isolated slab with 8 metal-atom layers built from bulk non-polar Pbcn HfO$_2$ in the (011) orientation, H$_2$O adsorbed on both surfaces at 2 per 38 Å² each, indexed to lattice parameters 4.9, 5.7 and 5.2 Å by LDA on r2SCAN+rVV10 geometries (remark: the same calculation in r2SCAN+rVV10 missed its lab check) → surface energy (mean of both faces, relative to the crystal and free H2O at 0 K) 0.23 J m-2, binding energy per adsorbed H$_2$O relative to the pristine film (negative for favorable binding) -1.952 eV
a free-standing (101) film of 6 cation layers cut from tetragonal (P42/nmc) ZrO2, indexed on a 3.6 × 3.6 × 5.2 Å cell, with 2 H2O taken up on each face per 45 Å² cell by one-shot HSE06 on r2SCAN+rVV10 orbitals and geometries (remark: the same calculation in r2SCAN+rVV10 missed its lab check) → surface energy (mean of both faces, relative to the crystal and free H2O at 0 K) 0.30 J m-2, binding energy per adsorbed H$_2$O relative to the pristine film (negative for favorable binding) -1.222 eV